DFT (r2SCAN) gives the (10-1) face of Cu3VO4 (C2/c, monoclinic) a surface energy of 0.44 J/m2.
r2SCAN+rVV10 gives AlSnN (R-3m, rhombohedral) a formation energy of -0.78 eV/atom.
DFT (r2SCAN) gives CdGa6GeAs8 (F-43m, cubic) a volume of 23.6 Å³/atom.
AFQMC on cohesion (against r2SCAN) predicts that cubic double perovskite Ba2CaMoO6 has a correction by AFQMC to the cohesive energy of -0.04 eV per atom.
DFT (r2SCAN) gives the (110) surface of NaAl22As13Te14 (F-43m) a surface energy of 0.70 J/m2.
r2SCANh predicts that 2H-LiNbS2 (P63/mmc) has a calculated least direct gap of 2.07 eV, a density of 4.33 g/cm³ and an energy above competing phases of -82 meV/atom.
r2SCAN+U gives Zn2CoF6 (P42/mnm, tetragonal) a density of 4.84 g/cm³ and an energy above competing phases of 1 meV/atom.
DFT (r2SCAN) gives the (102) face of VCoAl2 (P4/mmm, tetragonal) a surface energy of 1.91 J/m2.
DFT (r2SCAN) gives CaPd5C3 (P3, trigonal) (remark: the magnetic order is undecided) a largest atomic moment of 0.14 μB, a magnetisation of 0.02 T, a size of the spin polarisation at Fermi level of 19 % and a lead of parallel spins over the best other order of 1 meV per magnetic atom.
DFT (r2SCAN) gives BeB2O4 (Pna21, orthorhombic) a formation energy of -2.67 eV/atom.
DFT (r2SCAN) gives SrCuIn5 (P21/m, monoclinic) a net magnetic moment of 0.00 μB/atom.
r2SCAN+U predicts that ZnFe2Mo2O10 (P3m1, trigonal) has a shear modulus of 30 GPa and a Young's modulus of 82 GPa.